Simulation summary

GaIn3Se3S [#156] by PBE (remark: doubtful: it includes the strain energy of another functional's geometry) => E_form -0.5 eV per atom
PbHfO3 [I4/m] by SevenNet-l3i5 (machine-learned potential) => E_form -2.5 eV per atom
rock-salt RbH [#225] by PBEsol => E_form -0.2 eV per atom; vs measured: formation enthalpy -54.4 kJ/mol, or -0.282 eV/atom (298 K)
HfZrPb2O6 [#99] by RPBE => E_form -2.4 eV per atom
ordered Ta0.5Nb0.5Te4 [#89] by PBE => E_form -0.3 eV per atom
BiScO2S [#107] by revPBE => E_form -1.9 eV per atom
MgScGaO4 [R3m] by PBEsol => E_form -2.8 eV per atom
CuPt2Co [#160] by AM05 (remark: doubtful: it includes the strain energy of another functional's geometry) => E_form 0.0 eV per atom
ordered Sr0.5Ca0.5O [#123] by PBEsol => E_form -2.9 eV per atom
Ba4Co2Cr2O9 [Fmm2] by PBE+U => E_form -2.4 eV per atom
MoZr3Se4Te4 [#156] by PBE (remark: doubtful: it includes the strain energy of another functional's geometry) => E_form -0.8 eV per atom
BaSrHgSb2 [P3m1] by LDA (remark: doubtful: it includes the strain energy of another functional's geometry) => E_form -0.9 eV per atom
GdBGeO5 [#144] by PBE+U => E_form -2.9 eV per atom
Mo2Nb2S3Se5 [#156] by optB86b-vdW (remark: doubtful: it includes the strain energy of another functional's geometry) => E_form -0.9 eV per atom
LiBaTiH6 [F-43m] by PBE => E_form -0.2 eV per atom
NbWSb2 [#187] by PBEsol (remark: doubtful: it includes the strain energy of another functional's geometry) => E_form 0.2 eV per atom